Calculated properties

With DFT (r2SCAN), we obtain for O on the N site paired with an O interstitial in β-trisilicon tetranitride (P6₃/m) (charge -1, Cs symmetry, atom: the defect's O with the shorter distance to its nearest Si, with 2 Si as neighbours) (remark: the structure may be metastable in r2SCAN) an angle between two O–Si bonds at the central oxygen atom of 128 °.